formula	space group	method	remark	heat of formation [eV per atom]
Cu1 Ni1	P$\bar{6}$m2	PBE	doubtful: it includes the strain energy of another functional's geometry	0.1